Simulation summary

| Crystal | Theory | Nearest-neighbour distance from adsorbate Pt to surface Pt [angstrom] | Length of the Pt–C bond in the adsorbed state [angstrom] |
|---|---|---|---|
| Pt(CH$_3$)$_3$ adsorbed on the Pt(111) surface | rev-vdW-DF2 | 2.72 | 2.06 |